DFT results

Cu$_3$AgO$_4$ [Fmmm] was studied in GGA-PBEsol, where its formation energy per atom equals -0.5 eV atom⁻¹. Zr substituting for Sc (8-fold site) in Sc4IrPt2Zn [R-3m] (1 in 16) was studied in r²SCAN+SOC, where its N(E) within ~0.4 eV of E$_F$ equals 0.548 states/eV per atom. A neutral Sc-on-Pt antisite (site 1 of 2) in MgScPt4Si2 [Amm2] (24-atom cell, from the pure elements) was studied in GGA-PBEsol, where its energy of formation equals 1.0 eV. Within r²SCAN, a (100) film of Hf3Al2 (about 11 Å thick, with Sn for the outermost Al) is found to have a N(E) within ~0.2 eV of E$_F$ of 0.814 states/eV per atom. $\mathrm{I_{i}}^{0}$ in Sr$_2$TlInI$_6$ [R3] (30-atom cell, chemical potentials of the pure elements) was studied in TM (remark: doubtful: it includes the strain energy of another functional's geometry), where its energy of formation equals -0.3 eV. Within r²SCAN, Au$_5$Ag$_6$Zn(001) [Immm] (12.0-Å-thick slab) is found to have an average nearest-neighbor distance of 2.810 angstrom, a separation of the film's two opposite outermost atomic planes of 10.16 angstrom and a minimum atomic pair distance r$_{min}$ of 2.695 angstrom. PdBr$_3$ [C2/m] was studied in HSE06+D3(BJ), where its N(E) within ~0.2 eV of E$_F$ equals 0.644 states/eV per atom. Ni2CuAl4 [R-3m] was studied in MACE-MPA-0 (machine-learned potential), where its second-order elastic constant C$_{44}$ equals 60.90 GPa, its ν (Hill average) equals 0.286, its aggregate compressional wave velocity V$_P$ equals 6.623 km s⁻¹, its polycrystalline shear wave velocity equals 3.627 km s⁻¹ and its Debye characteristic temperature from elastic data equals 506.2 K. Pt$_4$CuAl$_3$ [Fmmm] was studied in r²SCAN+SOC, where its N(E) within ~0.2 eV of E$_F$ equals 0.202 states/eV per atom. A (0001) thin film of Ag$_4$Cu (~11 Å slab cut parallel to the {111} planes of the cubic parent structure) was studied in GGA-PBEsol, where its computed band gap equals 0.0 eV. Within r²SCAN+SOC, $\mathrm{Y_{Ba}}$ (8-fold site) in Ba$_3$Zn$_2$Sn$_2$ [C2/m] (on 1 of 12 sublattice sites) (remark: doubtful: it includes the strain energy of another functional's geometry) is found to have a substitutional energy of 0.2 eV. A (001) thin film of MgScNi (thickness t ≈ 8 Å (ordered-cell indices)) was studied in GGA-PBEsol, where its N(E) within ~0.2 eV of E$_F$ equals 0.918 states/eV per atom. $\mathrm{Ga_{Co}}^{0}$ in ZrCoGa$_2$ [Cmcm] (32-atom cell, chemical potentials of the pure elements) was studied in GGA-PBEsol, where its energy of formation equals 0.5 eV. Within HSE06@PBE, MgInBr$_3$(001) [Pnma] (7.6-Å-thick slab) is found to have a computed band gap of 3.9 eV. Within r²SCAN+SOC, Au substituting for Mo in Mo3Ir [Pm-3n] (1 in 24) (remark: doubtful: it includes the strain energy of another functional's geometry) is found to have a substitutional energy of 1.0 eV. Within EAM (force field), Ag$_4$Cu$_5$ [C2/m] is found to have a V/N of 15 A^3/atom.